Calculated properties

Q: What does LDA (VWN) give for Co2FeIr6Zr3 (C2/m, monoclinic) (remark: not the ground state; doubtful: it includes the strain energy of another functional's geometry)?
A: The excess enthalpy over a mechanical mixture of P4/mmm ZrIr2Co and P4/mmm ZrIr2Fe is -0.162 meV/atom.